Calculated properties

At the PET-OMAD-S (machine-learned potential) level, Sc2SbS (R3m, No. 160) shows a shear modulus (Hill average) of 40.77 GPa, a Young's modulus (Hill average) of 105.1 GPa, an elastic constant C11 of 117.4 GPa, an elastic constant C12 of 45.19 GPa, an elastic constant C13 of 76.83 GPa and an elastic constant C33 of 136.4 GPa. At the PET-MAD-S 1.6 (machine-learned potential) level, BaSbAs (P2_1/m, No. 11) shows a shear modulus (Hill average) of 20.02 GPa, a Young's modulus (Hill average) of 50.42 GPa, a Poisson's ratio (Hill average) of 0.259, a longitudinal speed of sound in a polycrystal of 3.301 km/s, a transverse speed of sound in a polycrystal of 1.882 km/s and an elastic Debye temperature of 194.7 K. At the MACE-MPA-0 (machine-learned potential) level, Al2SiS (I-42d) shows a shear modulus (Hill average) of 25.34 GPa, a Young's modulus (Hill average) of 68.57 GPa, an elastic constant C11 of 95.22 GPa, an elastic constant C12 of 72.07 GPa, an elastic constant C13 of 64.47 GPa and an elastic constant C33 of 107.6 GPa. At the MACE-MPA-0 (machine-learned potential) level, TaRhNi4 (F-43m, No. 216) shows a shear modulus (Hill average) of 111.5 GPa, a Young's modulus (Hill average) of 292.0 GPa, an elastic constant C11 of 395.6 GPa, an elastic constant C12 of 184.0 GPa, an elastic constant C44 of 115.5 GPa and a Poisson's ratio (Hill average) of 0.309. At the PET-OMat-S (machine-learned potential) level, V4Pd (Fmmm) shows a shear modulus (Hill average) of 40.75 GPa, a Young's modulus (Hill average) of 113.5 GPa, a Poisson's ratio (Hill average) of 0.392, a longitudinal speed of sound in a polycrystal of 5.556 km/s, a transverse speed of sound in a polycrystal of 2.338 km/s and an elastic Debye temperature of 328.0 K. At the PET-OMat-S+D3(BJ) (machine-learned potential) level, LiNbCoAl (F-43m, No. 216) shows a shear modulus (Hill average) of 99.26 GPa, a Young's modulus (Hill average) of 244.8 GPa, a Poisson's ratio (Hill average) of 0.233, a longitudinal speed of sound in a polycrystal of 6.865 km/s, a transverse speed of sound in a polycrystal of 4.051 km/s and an elastic Debye temperature of 572.0 K. According to PET-OMat-S (machine-learned potential), ScZr4In (Cmmm, No. 65) has a shear modulus (Hill average) of 27.12 GPa, a Young's modulus (Hill average) of 72.27 GPa, a Poisson's ratio (Hill average) of 0.333, a longitudinal speed of sound in a polycrystal of 4.132 km/s, a transverse speed of sound in a polycrystal of 2.070 km/s and an elastic Debye temperature of 243.3 K. At the PET-OMAD-S (machine-learned potential) level, ordered Ta0.5Nb0.5V5 (C2/m, No. 12) shows a shear modulus (Hill average) of 19.93 GPa, a Young's modulus (Hill average) of 57.45 GPa, a highest zone-centre vibration of the computed cell of 272.0 cm⁻¹, an energy of mixing from NbV5 and TaV5 in the Cmmm structure of 0.716 meV/atom, a Poisson's ratio (Hill average) of 0.442 and a longitudinal speed of sound in a polycrystal of 4.913 km/s. At the PET-MAD-S 1.6 (machine-learned potential) level, Sn5CdTe3Se3 (P1, No. 1) shows a shear modulus (Hill average) of 15.36 GPa, a Young's modulus (Hill average) of 38.52 GPa, a highest zone-centre vibration of the computed cell of 151.3 cm⁻¹, a Poisson's ratio (Hill average) of 0.254, a longitudinal speed of sound in a polycrystal of 2.781 km/s and a transverse speed of sound in a polycrystal of 1.597 km/s. According to PET-OMat-S (machine-learned potential), CrPd2Ag (P4/mmm, No. 123) has a shear modulus (Hill average) of 56.11 GPa, a Young's modulus (Hill average) of 146.4 GPa, an elastic constant C11 of 179.8 GPa, an elastic constant C12 of 79.91 GPa, an elastic constant C13 of 111.3 GPa and an elastic constant C33 of 163.3 GPa. At the PET-OMat-S (machine-learned potential) level, TiNiSi2 (P4/nmm) shows a shear modulus (Hill average) of 93.55 GPa, a Young's modulus (Hill average) of 228.4 GPa, an elastic constant C11 of 241.4 GPa, an elastic constant C12 of 116.1 GPa, an elastic constant C13 of 79.17 GPa and an elastic constant C33 of 205.5 GPa. According to r2SCAN, Sr2AuP (R3m) has a shear modulus (Hill average) of 16.82 GPa, a Young's modulus (Hill average) of 43.10 GPa, an elastic constant C11 of 60.33 GPa, an elastic constant C12 of 23.81 GPa, an elastic constant C13 of 19.17 GPa and an elastic constant C33 of 52.41 GPa.